DFT results

crystal & symmetry & functional & bandgap calculated with spin–orbit coupling (SOC) [eV] \\
\hline
Al4 Cu1 F30 In5 & P-1, triclinic & HSE06 & 4.16 \\